crystal	theory	remark	result
amorphous ZrO2 with a largely disordered Ni3Pb overlayer, interfacial oxygen 7 nm⁻²	r2SCAN with HSE06 band edges	a learned potential made the glass; doubtful	hole barrier height 2.855 eV
amorphous Ta0.6Mg0.4O1.9 on top of 4H-SiC	r2SCAN with hybrid band edges	a learned potential made the glass	VBO (barrier for holes from 4H-SiC into Ta0.6Mg0.4O1.9) 2.575 eV
I4/mmm TiAl3(001) contact on Fm-3m PbS(100)	r2SCAN+rVV10 with HSE06 band edges	this method failed a lab check: a barrier's change between two metals on one substrate	hole barrier height 0.37 eV
amorphous ZrO2 with a BaCo overlayer	r2SCAN with HSE06 band edges	a learned potential made the glass; doubtful	hole barrier height 4.363 eV